Computed values

We ran r²SCAN on NbMo₅W in Pm, #6 and found that its density of electronic states g(E) within roughly 0.4 eV on either side of the Fermi level is 0.497 states/eV per atom and its mixing energy relative to NbMo₆ and NbW₆ in the R3̄m structure is 3.766 meV/atom.
When a neutral Rh_V center in V₂Rh₉Al in P4/mmm, #123 (48-atom cell) is calculated with MS0, the density of electronic states g(E) within roughly 0.4 eV on either side of the Fermi level is 0.722 states/eV per atom.
When a Sn_Sb center (site 2 of 3) in ordered GaP₀.₂₅Sb₀.₇₅ in R3m, #160 (1 in 12) is calculated with BEEF-vdW, the density of electronic states g(E) within roughly 0.4 eV on either side of the Fermi level is 0.133 states/eV per atom.
We ran r²SCAN+rVV10 on a vanadium dopant on a Nb site in NbNi₅ in F4̄3m, #216 (1 in 4) and found that its density of electronic states g(E) within roughly 0.4 eV on either side of the Fermi level is 0.902 states/eV per atom.
We ran HSEsol on a Sn_Ge center in Ni₂Ge in P6₃/mmc, #194 (1 in 12) and found that its density of electronic states g(E) within roughly 0.4 eV on either side of the Fermi level is 0.385 states/eV per atom.
We ran LDA on a free-standing 2D crystal of SbNbSe₄ in C2/m, #12 (2 layers) (remark: doubtful: the cells may differ in a second way, such as a distortion that only some of them made, so their differences needn't come from the stated change) and found that its density of electronic states g(E) within roughly 0.2 eV on either side of the Fermi level is 0.182 states/eV per atom.
We ran HSE06 on LaY₅C₃Se₃ in Cm, #8 and found that its cell volume per atom is 20.8 Å³/atom.
We ran r²SCAN on KLiCu₂Br₄ in I222, #23 and found that its a-axis lattice constant is 6.786 Å, its lattice constant b is 7.833 Å and its lattice parameter c is 8.382 Å.
When a neutral Sn_Au center in SrAu₄Sn in F4̄3m, #216 (24-atom cell, from the pure elements) is calculated with vdW-DF3-opt1 (remark: doubtful: it includes the strain energy of another functional's geometry), the formation energy is 0.04 eV.
We ran HSE06 on the (100) surface of TlNi3O6 in C2/m (9.4 Å film) and found that its ionization energy is 7.45 eV.
We ran HSE06 on a (100) slab of LiFeO₃ in Pnna, #52 (9.5 Å film) (remark: not the ground state) and found that its largest on-site spin moment is 2.579 μB.
We ran SCAN+rVV10 on Ta₈BP₃ in P422, #89 (remark: doubtful: it includes the strain energy of another functional's geometry) and found that its mixing energy relative to Ta₂B and Ta₂P in the I4/mcm structure is -25.14 meV/atom.
When Ga2NP in P-4m2 is calculated with r²SCAN, the a-axis lattice constant is 3.555 Å and the lattice parameter c is 9.733 Å.
When a Zn_Au center in MnPd₉Au₂ in P4/mmm, #123 (1 in 4) is calculated with GGA-PBEsol, the substitutional energy is -1.05 eV.
We ran r²SCAN+SOC on a (101) slab of PdAgSn₄ in P4/mmm, #123 (7.6 Å film) (remark: doubtful) and found that its density of electronic states g(E) within roughly 0.2 eV on either side of the Fermi level is 0.365 states/eV per atom.
When a neutral Bi_Li center in LiRuBi₂O₆ in P2₁/c, #14 (40-atom cell, from the pure elements) is calculated with HSE06 (remark: not the ground state; doubtful: it includes the strain energy of another functional's geometry), the formation energy is 2.48 eV.
We ran r²SCAN on a (101) slab of Ca₃Ag₂Zn in P4/mmm, #123 (13.8 Å film) and found that its density of electronic states g(E) within roughly 0.2 eV on either side of the Fermi level is 0.620 states/eV per atom.
When Co substituting for Ni in NiAgAl2 in P4/mmm (1 in 8) is calculated with HSE06 (remark: doubtful), the density of electronic states g(E) within roughly 0.4 eV on either side of the Fermi level is 0.230 states/eV per atom.
We ran r²SCAN on a (001) slab of CaPbO₃ in Pnma, #62 (8.5 Å film) and found that its surface energy per unit area is 1.09 J/m2.
When a free-standing 2D crystal of ordered GaSe₀.₅S₀.₅ in Cm, #8 (2 layers) is calculated with rVV10 (remark: doubtful), the E_vac − E_CBM is 4.34 eV.
We ran r²SCAN on Si substituting for As (6-fold site) in BaSrCdAs2 in Cmc21 (1 in 12) and found that its a-axis lattice constant is 4.560 Å, its lattice constant b is 17.65 Å, its lattice parameter c is 7.623 Å, its average bond length at the dopant site (6 nearest neighbors) is 3.049 Å and its change in cell volume per atom is 0.112 %.
We ran r²SCAN on a Cu_Ni center in CoNi₂Al₄ in R3̄m, #166 (1 in 8) and found that its a-axis lattice constant is 4.014 Å, its lattice parameter c is 19.42 Å, its average bond length at the dopant site (11 nearest neighbors) is 2.571 Å and its change in cell volume per atom is 0.669 %.
We ran r²SCAN on La₂PtAl₆Si₄ in R3̄m, #166 and found that its a-axis lattice constant is 4.192 Å and its lattice parameter c is 53.14 Å.
We ran GGA-PBEsol on a Mg_Au center in Ba₃Au₂Zn₂As₄ in P3̄m1, #164 (1 in 6) (remark: doubtful) and found that its total magnetic moment per cell is 0.367 μB and its largest on-site spin moment is 0.007 μB.
When a (101) slab of RuIrCu in P4/nmm, #129 (10.4 Å film) is calculated with SG4 (remark: doubtful: it includes the strain energy of another functional's geometry), the surface energy per unit area is 2.94 J/m2.
We ran r²SCAN on a W_Ta center in TaNbSi₃C₅ in P3m1, #156 (1 in 4) and found that its a-axis lattice constant is 3.174 Å, its lattice parameter c is 13.60 Å, its average bond length at the dopant site (4 nearest neighbors) is 2.012 Å and its change in cell volume per atom is -0.521 %.
When a Sn_Bi center (site 1 of 3) in Bi₄Se₃O₄ in Amm2, #38 (8.33% Sn) is calculated with r²SCAN (remark: doubtful), the total magnetic moment per cell is 0.000 μB and the largest on-site spin moment is 0.000 μB.
When a (112̄0) slab of TaNiSi in R3̄m, #166 (7.7 Å film) is calculated with GGA-PBEsol, the density of electronic states g(E) within roughly 0.2 eV on either side of the Fermi level is 0.779 states/eV per atom.
We ran PBEsol+D3(BJ) on a neutral V_Ga center (site 1 of 5) in ordered Ga₀.₈₇₅Al₀.₁₂₅P in Pm, #6 (32-atom cell) (remark: doubtful: the moment doesn't fit the electron count, so bands are partly filled on this k-mesh) and found that its total magnetic moment per cell is 1.492 μB and its largest on-site spin moment is 0.398 μB.
We ran HSE06+D3(BJ) on HgP₂ in Cm, #8 and found that its calculated widest band gap in the vicinity of the Fermi level is 0.674 eV and its calculated energy separation between the highest filled and lowest empty states is 0.674 eV.
When PbGe₃SSe₃ in Cm, #8 is calculated with HSE06, the calculated E_gap is 0.49 eV.
We ran MVS on Hf3Ti2C2N3 in R-3m and found that its density of electronic states g(E) within roughly 0.4 eV on either side of the Fermi level is 0.286 states/eV per atom.